Simulation summary

| crystal | space group | system | functional | remark | result | observed |
|---|---|---|---|---|---|---|
| TiSiO4 | F-43m | - | DFT-PBE | doubtful | directional harmonic mean hole mass ⟨1/m_h*⟩⁻¹ 1.642 m_0 | - |
| BeCd3S2Se2 | P3m1 | +1% biaxial strain in the (11-20) plane, other dimensions held | GLLB-SC | - | directional harmonic mean hole mass ⟨1/m_h*⟩⁻¹ 0.482 m_0 | - |
| In6GaAlN8 | P3m1 | -1.5% biaxial strain in the (0001) plane | DFT (LDA) | - | directional harmonic mean hole mass ⟨1/m_h*⟩⁻¹ 0.189 m_0; strain energy 6.365 meV per atom; mean in-plane stress σ_∥ (positive = tensile) -4.789 GPa | - |
| Mg2Hg2Se3Te | Cm | - | PBEsol+D3(BJ) | doubtful: the gap is so narrow that the bands may be inverted | directional harmonic mean hole mass ⟨1/m_h*⟩⁻¹ 0.171 m_0 | - |
| Pb2ZrTiO6 | P4/mmm | - | DFT-PBEsol | - | directional harmonic mean hole mass ⟨1/m_h*⟩⁻¹ 0.432 m_0 | - |
| Ca2ZrTiO6 | P4mm | - | DFT-PBEsol | doubtful | directional harmonic mean hole mass ⟨1/m_h*⟩⁻¹ 1.488 m_0 | - |
| InGa2AlO6 | Cm | - | DFT-PBEsol | doubtful | directional harmonic mean hole mass ⟨1/m_h*⟩⁻¹ 5.115 m_0 | - |
| InGa2Al2P5 | Imm2 | -2.4% biaxial strain in the (010) plane | DFT (LDA) | - | directional harmonic mean hole mass ⟨1/m_h*⟩⁻¹ 0.268 m_0; strain energy 13.37 meV per atom; mean in-plane stress σ_∥ (positive = tensile) -4.278 GPa | - |
| ScAlO3 | Pm-3m | - | DFT-PBE | - | directional harmonic mean hole mass ⟨1/m_h*⟩⁻¹ 0.649 m_0; modulus of rigidity (Hill average) 129.9 GPa; Young's modulus (Voigt–Reuss–Hill average) 320.7 GPa; relative energy vs. the R-3c polymorph 325.3 meV per atom; Hill-averaged Poisson ratio 0.234 | ScAlO3 (perovskite, Pnma): shear modulus 140 GPa (isotropic aggregate) |
| Ga5P2As2Sb | Cm | +1% biaxial strain in the (001) plane | DFT-PBEsol | - | directional harmonic mean hole mass ⟨1/m_h*⟩⁻¹ 0.093 m_0; strain energy 1.704 meV per atom; mean in-plane stress σ_∥ (positive = tensile) 1.299 GPa | - |
| Pb4GeSeTe4 | R3m | - | DFT-PBEsol | - | directional harmonic mean hole mass ⟨1/m_h*⟩⁻¹ 0.212 m_0 | - |
| HfSi5N8 | Pm | - | GFN1-xTB (tight binding) | - | directional harmonic mean hole mass ⟨1/m_h*⟩⁻¹ 2.499 m_0; modulus of rigidity (Hill average) 54.57 GPa; Young's modulus (Voigt–Reuss–Hill average) 147.3 GPa; Hill-averaged Poisson ratio 0.349; polycrystalline P-wave velocity 7.450 km s⁻¹ | - |
| BiSeCl | Pnma | - | DFT-r2SCAN | - | directional harmonic mean hole mass ⟨1/m_h*⟩⁻¹ 0.899 m_0 | - |
| ZrSn3S8 | - | atomically thin sheet, -2.4% biaxial strain in its plane | rSCAN | - | directional harmonic mean hole mass ⟨1/m_h*⟩⁻¹ 0.366 m_0 | - |
| NaAgSe | P4/nmm | - | rev-vdW-DF2 | doubtful: the gap is so narrow that the bands may be inverted | directional harmonic mean hole mass ⟨1/m_h*⟩⁻¹ 0.151 m_0 | - |
| LiScF4 | R-3m | +3% shear strain between [0001] and [1-100] | vdW-DF2 | - | directional harmonic mean hole mass ⟨1/m_h*⟩⁻¹ 2.463 m_0; strain energy 1.286 meV per atom; σ_shear 1.223 GPa | - |
| HfSiC2 | Cm | +4.5% shear strain between [010] and [100] | DFT-PBEsol | - | directional harmonic mean hole mass ⟨1/m_h*⟩⁻¹ 1.565 m_0; strain energy 4.057 meV per atom; σ_shear 2.244 GPa | - |
| MgZn4O5 | R3m | +1.5% biaxial strain in the (0001) plane | DFT-PBEsol | - | directional harmonic mean hole mass ⟨1/m_h*⟩⁻¹ 0.576 m_0; strain energy 4.306 meV per atom; mean in-plane stress σ_∥ (positive = tensile) 3.635 GPa | - |
| Cs2Pb2Cl3IBr2 | Pmm2 | +2% biaxial strain in the (001) plane, other dimensions held | DFT-PBEsol | - | directional harmonic mean hole mass ⟨1/m_h*⟩⁻¹ 0.197 m_0; strain energy 4.642 meV per atom; mean in-plane stress σ_∥ (positive = tensile) 0.901 GPa | - |
| Tl3BrI2 | P4/mmm | - | DFT-PBE | - | directional harmonic mean hole mass ⟨1/m_h*⟩⁻¹ 0.699 m_0 | - |
| GeSi7C8 | R3m | +1.6% biaxial strain in the (0001) plane, other dimensions held | r2SCAN+rVV10 | - | directional harmonic mean hole mass ⟨1/m_h*⟩⁻¹ 0.617 m_0; strain energy 10.03 meV per atom; mean in-plane stress σ_∥ (positive = tensile) 9.236 GPa | - |
| BaSrHf2O6 | P4/mmm | +2% biaxial strain in the (100) plane, other dimensions held | GLLB-SC | doubtful | directional harmonic mean hole mass ⟨1/m_h*⟩⁻¹ 1.515 m_0 | - |
| Zr3N2O3 | Cmcm | +2.4% biaxial strain in the (001) plane | DFT-PBE | - | directional harmonic mean hole mass ⟨1/m_h*⟩⁻¹ 1.004 m_0; mean in-plane stress σ_∥ (positive = tensile) 7.747 GPa | - |
| Cd2SeS | Pmn2_1 | - | DFT-PBE | doubtful | directional harmonic mean hole mass ⟨1/m_h*⟩⁻¹ 0.221 m_0 | - |